Simulation summary

At the GGA-PBEsol level, Sn$_3$Ge$_2$Si(11-20) (P3m1) (H-terminated 4.3 Å slab) shows a distance between the film's outermost nuclei other than H of 2.398 Å and a shortest distance between two atoms other than H of 2.391 Å.
At the GGA-PBE level, Ge$_2$Hf$_3$SiN$_8$ (Pm) (remark: doubtful) shows a hole mass (harmonic mean over directions) of 1.476 m_e.
At the GGA-PBE level, neutral antisite sulfur on the rhenium sublattice in Re$_3$As$_2$S$_3$ (P-62m) (24-site supercell) shows a density of states within about 0.4 eV of the Fermi level of 0.569 states/eV per atom.
At the r²SCAN level, GeSi$_4$C (P3m1) shows a density of states within about 0.4 eV of the Fermi level of 0.100 states/eV per atom.